DFT-PBEsol gives the (100) surface of Pd5In2Ge (space group Pbam) (14.0 Å film) a vacuum work function of 4.46 eV.